Computed values

formula  method  result
MoC/HfO2/SiO2 structure (t_HfO2 = 2.8 nm, t_SiO2 = 0.7 nm) whose cap, oxygen, contact and second planes respectively contain 1 Al, 3 vacant site(s), 4 vacant site(s) and 2 N  Ours   (PBE)  threshold voltage 0.611 V; log10 of the gate leakage -10.6 A/cm²; channel charge 0.990 10¹²/cm²; effective work function 4.83 eV; work of separation 8.03 J/m²
HfN/2.4 nm HfO2/0.5 nm SiO2 gate stack whose O layer contains 2 C and 1 N  drift-diffusion with the PBEsol/HSE06 barrier  threshold voltage 0.177 V
TiN-gated HfO2/SiO2 bilayer (1.8 nm/0.7 nm) containing 1 cap-plane Al along with 3 O-plane and 4 contact-plane vacancies  Ours   (r2SCAN)  threshold voltage 0.0253 V; log10 of the gate leakage -2.70 A/cm²; effective work function 4.23 eV
TaC/2.5 nm HfO2/0.5 nm SiO2 gate stack with 3 N in the O layer and 2 Hf in the contact atomic layer  Ours   (LDA)  threshold voltage -0.0736 V; log10 of the gate leakage -4.10 A/cm²; effective work function 4.13 eV; work of separation 7.81 J/m²
TiC/HfO2/SiO2 structure (t_HfO2 = 2.1 nm, t_SiO2 = 0.5 nm) whose cap, oxygen, contact and second planes respectively contain 2 Ta, 3 vacant site(s), 4 vacant site(s) and 2 N  Ours   (LDA)  threshold voltage 0.335 V; log10 of the gate leakage -4.24 A/cm²; channel charge 6.20 10¹²/cm²; effective work function 4.53 eV; work of separation 11.6 J/m²
WC/HfO2 (3 nm)/SiO2 (0.5 nm) with 2 Y in the cap plane and 2 Ta in the contact plane  drift-diffusion with the PBEsol/HSE06 barrier  threshold voltage 0.590 V; channel charge 1.42 10¹²/cm²
ZrN/HfO2 (1.8 nm)/SiO2 (0.7 nm) stack with 1 Zr in the cap plane, 3 N in the O plane and 4 Hf in the contact plane  Ours   (LDA)  threshold voltage 0.00273 V; effective work function 4.21 eV; work of separation 8.07 J/m²